{"formula": "Cd2HgSe2Te", "sg": "Cm", "case": "(010) surface, 11.0 Å film", "xc": "DFT-HSE06", "EA [eV]": 4.23}
{"formula": "(0 0 1) MgB₂C₂ surface", "sg": "#58", "case": "8.3 Å thick film", "xc": "PBEsol+D3(BJ)", "EA [eV]": 3.68}
{"formula": "RhSeI", "sg": "#11", "case": "free-standing 2D crystal, 1 ML", "xc": "DFT (LDA)", "EA [eV]": 4.34}
{"formula": "LiO₂Cl", "case": "S atom occupying a Cl lattice site in a sheet, substituted fraction x = 1/8", "xc": "DFT-HSE06", "remark": "doubtful", "EA [eV]": 2.30}
{"formula": "CsZnBr3", "sg": "C2/m", "case": "(110) surface, 7.7 Å film", "xc": "HSE12s", "EA [eV]": 2.16}
{"formula": "(0 0 1) Ag₂SrTe₂ surface", "sg": "#15", "case": "10.1 Å thick film", "xc": "DFT-HSE06", "EA [eV]": 2.88}
{"formula": "Pt₂SnO₆", "sg": "#12", "case": "free-standing 2D crystal, 2-layer", "xc": "HISS+SOC", "EA [eV]": 4.62}
{"formula": "Sc2Zr2O7", "sg": "C2/m", "case": "(110) surface, 15.8 Å film", "xc": "DFT-r2SCAN", "EA [eV]": 2.74}
{"formula": "(1 0 0) K2NiF4-type TiSr₂O₄ surface", "case": "9.7 Å thick film", "xc": "HISS", "EA [eV]": 1.28}
{"formula": "Pt₃TeS₂Se₃", "case": "free-standing 2D crystal", "xc": "DFT-HSE06", "remark": "doubtful", "EA [eV]": 3.96}
{"formula": "RuRbF₆", "case": "(112̄0)-oriented film, about 8 Å thick, with chlorine in place of the outermost fluorine", "xc": "DFT-r2SCAN", "EA [eV]": 6.43}
{"formula": "(1 0 1) Ni₂Ba₃O₆ surface", "sg": "#139", "case": "7.6 Å thick film", "xc": "DFT-HSE06", "EA [eV]": 4.08}
{"formula": "HfTeHI", "sg": "R3m", "case": "sheet, 2 layers", "xc": "TASK", "remark": "doubtful", "EA [eV]": 1.83}
{"formula": "GaGeSe", "sg": "#166", "case": "free-standing 2D crystal, 1 ML", "xc": "DFT (LDA)", "EA [eV]": 4.34}
{"formula": "CaZn2Bi2", "sg": "P-3m1", "case": "(10-11) surface, 3.5 Å film", "xc": "r2SCAN+SOC", "EA [eV]": 3.44}
{"formula": "(0 1 0) SnAu₂SrS₄ surface", "sg": "#23", "case": "11.4 Å thick film", "xc": "PBEsol+D3", "EA [eV]": 3.93}
{"formula": "(0 0 1) RuSeTe surface", "sg": "#14", "case": "12.3 Å thick film", "xc": "LAK", "EA [eV]": 3.97}
{"formula": "Cd2ZnSe3", "sg": "P3m1", "case": "(11-20) surface, 4.2 Å film", "xc": "r2SCAN+rVV10", "EA [eV]": 3.62}
{"formula": "(112̄0) Sn₂PbSe₂Te surface", "sg": "#156", "case": "8.6 Å thick film", "xc": "r2SCAN+rVV10", "EA [eV]": 3.69}
{"formula": "(1 0 0) Al₃Ga₂Sb₅ surface", "sg": "#119", "case": "8.7 Å thick film", "xc": "BEEF-vdW", "EA [eV]": 4.16}
{"formula": "In3Al2P5", "sg": "C2", "case": "(100) surface, 9.0 Å film", "xc": "DFT-HSE06", "EA [eV]": 4.33}
{"formula": "GaAlP2", "sg": "P2/m", "case": "(001) surface, 19.4 Å film", "xc": "DFT-HSE06", "EA [eV]": 3.79}
{"formula": "(0 1 0) Ga₂BP₃ surface", "sg": "#8", "case": "10.9 Å thick film", "xc": "DFT-HSE06", "EA [eV]": 4.72}
{"formula": "InSbSe", "sg": "Pm", "case": "sheet, 4 layers", "xc": "HISS", "remark": "doubtful", "EA [eV]": 3.52}
{"formula": "(112̄0) CdKSbCl₆ surface", "sg": "#149", "case": "3.4 Å thick film", "xc": "DFT-HSE06", "EA [eV]": 3.97}
{"formula": "(0 1 0) Ni₃K₂S₄ surface", "sg": "#70", "case": "5.0 Å thick film", "xc": "EV93", "EA [eV]": 3.06}
{"formula": "CdSnO3", "sg": "Pnma", "case": "(100) surface, 11.2 Å film", "xc": "DFT-r2SCAN", "EA [eV]": 5.19}
{"formula": "(0 1 0) Rb₂HOBr surface", "sg": "#11", "case": "11.0 Å thick film", "xc": "r2SCAN+rVV10", "EA [eV]": 1.07}
{"formula": "(112̄0) TiSrSb₂ surface", "sg": "#166", "case": "8.2 Å thick film", "xc": "HSEsol", "remark": "doubtful: this k-mesh is coarse for a metal", "EA [eV]": 3.44}
{"formula": "CaZnO2", "sg": "Pnma", "case": "(001) surface, 16.0 Å film", "xc": "r2SCAN+D3(BJ)-ATM", "EA [eV]": 4.25}
{"formula": "(1 0 0) SrBa₂S₃ surface", "sg": "#71", "case": "11.0 Å thick film", "xc": "r2SCAN+D4", "EA [eV]": 1.80}
{"formula": "W2SnS4Se2", "sg": "Cm", "case": "sheet, 2 layers", "xc": "DFT (LDA)", "remark": "doubtful", "EA [eV]": 5.41}